Compound  System  Theory  Remark  Result
Ga substituting for As near the interface of Al2O3 with As-terminated GaAs(001)  1.5 Å into the GaAs from interface 2, the lower As-terminated (001) face of GaAs against Al2O3, at a site bonded to 1 Al + 1 As + 2 Ga  HSE06  one site in one model; includes a wider rearrangement of the stack; this method missed its lab check; includes rebonding  optical (vertical) defect level for charge -1 → 0, referenced to the valence band edge of GaAs 0.22 eV; relaxation energy after the vertical transition from charge -1 to 0 0.46 eV; 1D configuration coordinate offset ΔQ, charge states 0/-1 18.0 amu^½ Å
an O vacancy near the interface of HfO2 on GaAs(110)  2.0 Å into the amorphous HfO2 from interface 1, the upper (110) face of GaAs against HfO2, at a site bonded to 3 Hf  HSE06  one site in one model; a metastable level; this method missed its lab check; includes rebonding  optical (vertical) defect level for charge -2 → -1, referenced to the valence band edge of GaAs 0.19 eV; relaxation energy after the vertical transition from charge -2 to -1 0.64 eV; 1D configuration coordinate offset ΔQ, charge states -1/-2 14.9 amu^½ Å